Task: estimate the r²SCAN result for orthorhombic In3 Sr2 in Fdd2, No. 43.
Answer: lattice constant a 11.42 Å, lattice constant b 16.74 Å, lattice constant c 6.701 Å, density 5.391 g/cm³, mean distance to the nearest neighbour 3.157 Å and shortest distance between two atoms 2.989 Å

Q: What does HISS give for the (100) surface of PbSn4S5 in I4 (4.6 Å film) (remark: doubtful: it includes the strain energy of another functional's geometry)?
A: The surface energy is 0.17 J/m2.

Task: estimate the r²SCAN result for a neutral Nb vacancy (site 1 of 3) in TaNb2C3 in C2/m (36-atom cell, from the pure elements).
Answer: defect formation energy 4.13 eV

Q: What does DFT-LDA give for the (110) surface of Nb3In in P4/mmm (4.8 Å film) (remark: doubtful: it includes the strain energy of another functional's geometry)?
A: The surface energy is 2.07 J/m2.